First-principles data

## ZrMoAl (Imma)
r²SCAN results
ΔE_f: -0.4 eV per atom

## C5H10N2O (Cc)
r2SCAN+rVV10 results
pressure derivative of the band gap: -120 meV/GPa
computed bandgap volume deformation potential α_V: 1.38 eV
computed logarithmic volume derivative of the minimum direct bandgap: 1.20 eV
K: 11.5 GPa

## KCeCoF6 (P-31c)
r2SCAN+U results
absolute value of eQV_zz/h at the cobalt nucleus: 96.5 MHz
highest ν_NQR(Co): 20.7 MHz
EFG V_zz (F): 4.23 ×10²¹ V/m²
quadrupole asymmetry parameter for fluorine: 0.42

## LaZnSb (P3m1)
r2SCAN+rVV10 results
La 5d electron count per atom (filled states): 2.5
mean energy of the filled lanthanum 5d states measured from the Fermi level: -2.56 eV
La 4f electron count per atom (filled states): 0.2
mean energy of the filled lanthanum 4f states measured from the Fermi level: -2.05 eV
Zn 3d electron count per atom (filled states): 9.9
mean energy of the filled zinc 3d states measured from the Fermi level: -8.09 eV

## Co2NiRh (Pmma)
r²SCAN results
average Bader volume of Co: 10.7 Å^3
average Bader volume of Ni: 10.6 Å^3
average Bader volume of Rh: 14.6 Å^3

## Co2Pd3Pt (C2/m)
r²SCAN results
total magnetic moment per atom: 0.9 μB/atom

## Yb2(SeO4)3 (P21/c)
HSE results
computed band gap: 5.0 eV

## GaUCl5 (C2/c)
HSE results
computed band gap: 3.0 eV